Calculated properties

- Zr4NiPt in I422: r2SCAN bulk modulus B 136 GPa
- Ba2AlGe in P21/m: r2SCAN bulk modulus B 28 GPa
- Ti8C4N in R-3m: r2SCAN bulk modulus B 184 GPa
- nickel hexafluoroantimonate in P-1: r2SCAN+U+rVV10 bulk modulus B 30 GPa
- Sr4RhGa3 in Pmm2: r2SCAN bulk modulus B 34 GPa
- BiSnSe3 in P21/m: r2SCAN+rVV10 bulk modulus B 36 GPa
- Ag6ZrF12 in R-3: r2SCAN bulk modulus B 60 GPa
- Y2ScZnO in P4/mmm: r2SCAN bulk modulus B 91 GPa
- CaYAl4 in F-43m: r2SCAN bulk modulus B 73 GPa
- Fe4CoPt3 in I4/mmm: r2SCAN bulk modulus B 204 GPa
- Ag3O2(CO3)2 in P21/c: r2SCAN bulk modulus B 44 GPa
- Y3O2F5 in Pnma: r2SCAN bulk modulus B 109 GPa